Simulation summary

We ran r²SCAN+rVV10 on the Ti2InN(0001) (P6_3/mmc)/MoC(10-10) (P-6m2) interface, lattice match 4 and found that its work of separation is 6.16 J/m², its shortest distance across is 1.98 Å and its contact potential is -0.544 eV.
We ran r²SCAN+rVV10 on the Ti5Si3(10-10) (P6_3/mcm)/MgAg(100) (Pm-3m) interface and found that its work of separation is 2.97 J/m², its shortest distance across is 2.49 Å and its contact potential is -0.148 eV.